According to HSE06, a germanium atom occupying a zirconium lattice site in monoclinic ZrO2 (remark: the carriers may be the host's own; a charge may not be stable; the host's gap may be too narrow) has a transition level above valence band (+2/0) of 1.03 eV and a transition level below conduction band (+2/0) of 4.24 eV.
At the DD-RSH-CAM level, an iridium atom occupying a silicon lattice site in 4H-SiC (space group P63mc, hexagonal) (at the 2b Wyckoff position with 4 C nearest neighbours, average distance 1.89 Å) (remark: spin-orbit coupling matters here, and is left out; less sure for a partly filled d or f shell) shows a transition level above valence band (+1/0) of 1.91 eV, a transition level below conduction band (+1/0) of 1.43 eV, a transition level above valence band (0/-1) of 2.45 eV, a transition level below conduction band (0/-1) of 0.88 eV, a transition level above valence band (-1/-2) of 2.90 eV and a transition level below conduction band (-1/-2) of 0.44 eV.
At the r2SCAN level, C on O's site in HfO2 (space group Pca21) (in its lowest form at each charge) (remark: not checked against measurements) shows a transition level above valence band (+1/-1) of 2.22 eV, a pressure coefficient of the transition level's height above the valence band (+1/-1) of 5 meV/GPa and a pressure coefficient of the transition level's depth below the conduction band (+1/-1) of 6 meV/GPa.
According to rev-vdW-DF2, N on Se's site beside a vacancy of Se across the layer in free-standing monolayer 2H-MoSe2 (remark: such values missed their lab check) has a transition level above valence band (+1/0) of 0.42 eV, a transition level below conduction band (+1/0) of 1.07 eV, a transition level relative to the vacuum level (+1/0) of -5.11 eV, a transition level above valence band (0/-1) of 1.29 eV, a transition level below conduction band (0/-1) of 0.21 eV and a transition level relative to the vacuum level (0/-1) of -4.25 eV.
At the r²SCAN with HSE06 band edges level, a rhenium atom occupying an indium lattice site in bixbyite In2O3 (space group Ia-3, cubic) (Wyckoff 24d, CN = 6 (O), d_avg = 2.19 Å) (remark: a lower state may be missing; spin-orbit coupling matters here, and is left out; less sure for a partly filled d or f shell; an unsure finite-size correction; the host's gap may be too narrow) shows a transition level above valence band (+4/+3) of 0.76 eV and a transition level below conduction band (+4/+3) of 1.84 eV.
At the r2SCAN level, oxygen interstitial defect in amorphous In-Ga-Zn oxide of metal composition In:Ga:Zn = 2:3:1 (site where the 0 charge state forms a peroxide anion, each O coordinated to two In, at 2.11 and 2.17 Å for one O and 2.12 and 2.12 Å for the other) (remark: a learned potential made the glass; not checked against measurements, and a related check on crystals missed; one site in one model) shows a transition level above valence band (0/-2) of 0.26 eV.
According to dielectric-dependent range-separated hybrid r²SCAN, substrate-free 1L 2H-WSe2 with one Cl adatom (remark: such values missed their lab check) has a transition level above valence band (+1/0) of 0.12 eV, a transition level below conduction band (+1/0) of 2.45 eV, a transition level relative to the vacuum level (+1/0) of -5.64 eV, a transition level above valence band (0/-1) of 1.06 eV, a transition level below conduction band (0/-1) of 1.52 eV and a transition level relative to the vacuum level (0/-1) of -4.71 eV.
At the r²SCAN+rVV10 + spin-orbit coupling level, Sn-substitutional Cd in freestanding ML 1T-SnSe2 (remark: such values missed their lab check) shows a transition level above valence band (0/-1) of 0.69 eV, a transition level below conduction band (0/-1) of 0.38 eV, a transition level relative to the vacuum level (0/-1) of -5.60 eV, a transition level above valence band (-1/-2) of 1.29 eV, a transition level below conduction band (-1/-2) of -0.21 eV and a transition level relative to the vacuum level (-1/-2) of -5.01 eV.
At the HSE06 level, amorphous InGaZnO4 containing an O_i defect (at a site where it rests at charge 0 as a peroxide ion, with O bonded to Ga at 2.04 Å, Zn at 2.16 Å, In at 2.27 Å, and O bonded to Ga at 2.06 Å, Ga at 2.15 Å, In at 2.42 Å) (remark: a learned potential made the glass; not checked against measurements, and a related check on crystals missed; one site in one model) shows a transition level above valence band (0/-2) of 1.78 eV.
According to HSE06, substitutional N on the Mo site in freestanding MoSi2N4 monolayer (remark: such values missed their lab check) has a transition level above valence band (-1/-2) of 2.50 eV, a transition level below conduction band (-1/-2) of -0.22 eV and a transition level relative to the vacuum level (-1/-2) of -3.29 eV.
At the HSE06 level, W on Nb's site in ferroelectric LiNbO3 (space group R3c) (remark: spin-orbit coupling matters here, and is left out; a less sure level; less sure for a partly filled d or f shell; a charge may not be stable; the host's gap is unsure) shows a transition level above valence band (+1/0) of 4.33 eV, a transition level below conduction band (+1/0) of 0.90 eV, a transition level above valence band (0/-1) of 4.51 eV and a transition level below conduction band (0/-1) of 0.72 eV.
At the HSE06 level, a tungsten atom occupying a lithium lattice site in LiNbO3-type LiTaO3 (remark: spin-orbit coupling matters here, and is left out; less sure for a partly filled d or f shell; the host's gap is unsure) shows a transition level above valence band (+1/-1) of 4.52 eV and a transition level below conduction band (+1/-1) of 0.97 eV.
According to DD-RSH-CAM, a manganese atom occupying a titanium lattice site in anatase TiO2 (remark: less sure for a partly filled d or f shell; this method missed its lab check) has a transition level above valence band (+1/0) of 1.47 eV, a transition level below conduction band (+1/0) of 3.19 eV, a transition level above valence band (0/-1) of 2.01 eV and a transition level below conduction band (0/-1) of 2.65 eV.
According to DD-r²SCAN, silicon on the hafnium site in hafnon (HfSiO4) (minimum-energy configuration at every charge state) (remark: not checked against measurements) has a transition level above valence band (-1/-2) of 6.57 eV, a pressure coefficient of the transition level's height above the valence band (-1/-2) of 50 meV/GPa and a pressure coefficient of the transition level's depth below the conduction band (-1/-2) of -25 meV/GPa.
At the HSE06 level, a chromium atom occupying a gallium lattice site in corundum-type Ga2O3 (remark: less sure for a partly filled d or f shell; the host's gap may be too narrow; this method missed its lab check) shows a transition level above valence band (+3/+2) of 0.34 eV, a transition level below conduction band (+3/+2) of 4.29 eV, a transition level above valence band (+2/+1) of 0.72 eV, a transition level below conduction band (+2/+1) of 3.91 eV, a transition level above valence band (+1/0) of 1.44 eV and a transition level below conduction band (+1/0) of 3.19 eV.
According to HSE06 on r²SCAN geometries, an extra Mg atom in densified amorphous SiO2 (mean over cells' lowest sites) (remark: not checked against measurements; the glass is a bond-switching model) has a transition level above valence band (+2/0) of 4.51 eV.